First-principles data

formula & space group & case & functional & remark & substitution energy [eV] \\
\hline
Pd7Sn & Fm-3m & Sb substituting for Sn, 1 in 4 & PET-OMat-S (machine-learned potential) & - & 0.20 \\
Sr$_{2}$Ir$_{2}$InSi & P4mm & Ba atom occupying a Sr lattice site (Ba$_{\mathrm{Sr}}$) (9-fold site), 1 out of 8 & LDA & doubtful: it includes the strain energy of another functional's geometry & 0.26 \\
Hf$_{4}$PdGa & P4/mcc & Cd atom occupying a Pd lattice site (Cd$_{\mathrm{Pd}}$), 1 out of 4 & PBEsol & - & 1.96 \\
CsMg2Zn2As3 & P-4m2 & Ba substituting for Cs, 1 in 4 & PBEsol & - & -0.40 \\
ordered In$_{0.5}$Ga$_{0.5}$P$_{0.25}$Sb$_{0.75}$ & Amm2 & Si atom occupying a Ga lattice site (Si$_{\mathrm{Ga}}$) (next to 4 Sb), 1 out of 8 & r2SCAN+SOC & doubtful: it includes the strain energy of another functional's geometry & 1.09 \\
Mg6IrBi2 & P31m & Mn substituting for Ir, 1 in 6 & MACE-MPA-0 (machine-learned potential) & - & 2.35 \\
Mg2Ga9Al & P4/mmm & Zn substituting for Ga (site 1 of 4), 1 in 18 & r2SCAN & - & -0.11 \\
ordered MgS$_{0.25}$Te$_{0.75}$ & Pmn2$_{1}$ & Sb atom occupying a S lattice site (Sb$_{\mathrm{S}}$), 1 out of 4 & PBEsol & - & 3.60 \\
Ba$_{2}$LaNbO$_{6}$ & R$\bar{3}$ & Ti atom occupying a Nb lattice site (Ti$_{\mathrm{Nb}}$), 1 out of 4 & PBEsol & - & 1.75 \\
ZrCuAl2 & P4/mmm & Ga substituting for Al, 1 in 16 & optB88-vdW & doubtful: it includes the strain energy of another functional's geometry & 0.00 \\
BaSrTiSe$_{4}$ & P2$_{1}$/m & Al atom occupying a Ti lattice site (Al$_{\mathrm{Ti}}$), 1 out of 4 & r2SCAN & doubtful & 1.78 \\
ordered Hf$_{0.5}$Zr$_{0.5}$NbSn & I4mm & Ga atom occupying a Sn lattice site (Ga$_{\mathrm{Sn}}$) (next to 4 Hf, 4 Nb and 1 Zr), 1 out of 10 & r2SCAN & - & -0.20 \\
Ti10Sn7 & P-31m & V substituting for Ti (14-fold site), 1 in 20 & r2SCAN+SOC & - & 0.70 \\
Mg2Cu3P & P63/mmc & Au substituting for Mg, 1 in 12 & r2SCAN-L & doubtful: it includes the strain energy of another functional's geometry & 0.10 \\
TiZnIn$_{2}$ & P4/mmm & Cd atom occupying a Zn lattice site (Cd$_{\mathrm{Zn}}$), 1 out of 8 & SCAN+rVV10 & doubtful: it includes the strain energy of another functional's geometry & 0.24 \\
CaSc$_{2}$Pt$_{3}$ & P4/mmm & Y atom occupying a Ca lattice site (Y$_{\mathrm{Ca}}$), 1 out of 4 & PBEsol & - & -0.50 \\
TaNbO$_{5}$ & C2 & Cl atom occupying an O lattice site (Cl$_{\mathrm{O}}$) (site 1 of 6), 1 out of 20 & r2SCAN & - & 4.28 \\
ordered NbWS$_{2.5}$Se$_{1.5}$ & P1 & As atom occupying a Se lattice site (As$_{\mathrm{Se}}$) (site 3 of 3), 1 out of 6 & rVV10 & - & 1.46 \\
ordered W$_{0.25}$Mo$_{0.75}$Se$_{2}$ & P$\bar{6}$m2 & Sb atom occupying a W lattice site (Sb$_{\mathrm{W}}$), 1 out of 4 & optB86b-vdW & doubtful: it includes the strain energy of another functional's geometry & 4.62 \\
NiAs-type TiSe & P63/mmc & Zr substituting for Ti, 1 in 18 & PET-OMat-S (machine-learned potential) & - & -0.15 \\
Ti$_{4}$AuIn$_{3}$ & P4/mmm & Sn atom occupying an In lattice site (Sn$_{\mathrm{In}}$) (site 2 of 2), 1 out of 12 & r2SCAN & - & -0.03 \\
alpha-plumbous oxide & - & Nb atom occupying a Pb lattice site (Nb$_{\mathrm{Pb}}$), 1 out of 16 & r2SCAN+rVV10 & doubtful & -0.61 \\
Cs$_{2}$As$_{3}$ & Fmmm & Sn atom occupying an As lattice site (Sn$_{\mathrm{As}}$) (site 2 of 2), 1 out of 18 & PBEsol & - & 0.59 \\
YSc2Rh3 & P4/mmm & Au substituting for Rh (13-fold site), 1 in 12 & vdW-DF3-opt2 & doubtful: it includes the strain energy of another functional's geometry & 0.36 \\